Calculated properties

* perite BiPbO2Cl (110) surface, 5.1 Å thick film: LAK (remark: doubtful: it includes the strain energy of another functional's geometry) surface energy 0.5 J/m2